orthorhombic SrMgAg2Ge (Imm2) was studied in r2SCAN meta-GGA, where its C11 equals 72.2 GPa, its C12 equals 26.1 GPa, its C13 equals 53.3 GPa, its C22 equals 96.7 GPa, its C23 equals 44.9 GPa and its C33 equals 76.6 GPa.
Within r2SCAN meta-GGA, monoclinic Y3Ir2Si4 (C2/m) is found to have a Bader partial charge averaged over Y sites of 1.65 e, a Bader partial charge averaged over Ir sites of -1.94 e and a Bader partial charge averaged over Si sites of -0.27 e.
Within r2SCAN meta-GGA, ZrVIr (Amm2) is found to have a volume-normalised absorption cross-section of a small spherical particle in water over 400–700 nm of 11 μm²/μm³ and a volume-normalised absorption cross-section of a small spherical particle in water over 700–1350 nm of 3.5 μm²/μm³.
Within r2SCAN shifted to the HSE06 gap, trigonal Ra3Gd2MoO9 (P-3m1) is found to have a real part of the refractive index at 589 nm with the electric field perpendicular to c of 2.19 and a refractive index along the c axis at 589 nm of 2.20.